First-principles data

* HfVO4, film with its surfaces parallel to the (010) planes, thickness ≈ 13 Å, indexed as {110} in the underlying tetragonal cell, S substituted for the outermost O: DFT (PBEsol) density of states within about 0.2 eV of the Fermi level 0.543 states/eV per atom, spin polarisation near the Fermi level 96.45 %, largest spin moment on one atom 0.998 μB
* SnGeBi4Te8 in No. 12, 2D form, 1L nanosheet: rev-vdW-DF2 mean electron mass 0.10 electron masses